Simulation summary

| compound | case | method | remark | ⁶⁷Zn quadrupole coupling constant (C_Q) [MHz] | η_Q |
|---|---|---|---|---|---|
| InGaZnO4 quenched into the amorphous state at 270 K ps⁻¹ | Zn atom (bonded to 5 O; to 6 O without the defect; 3.58 Å from the defect) at an O vacancy (charge +2; the missing O was bonded to 3 In and 1 Zn; nearest metals In at 1.8 Å, Zn at 2.2 Å, In at 2.4 Å, In at 2.6 Å and Zn at 3.3 Å) | r2SCAN | such values missed their lab check; a learned potential made the glass; includes a lasting rearrangement of the glass | -16.9 | 0.81 |